DFT results

Compound	System	Theory	Remark	Energy of segregation from the most favorable bulk Rh site (negative for exothermic segregation) [eV]
asymmetric coincidence boundary in fcc Rh (Σ27, 35.4°, (1 4̄ 1)∥(1̄1 4̄ 5)) with an C interstitial	site 2 of 129, sorted from most to least stable with an ML potential, 1.09 solute atoms nm⁻²	r²SCAN	not checked against measurements	-0.98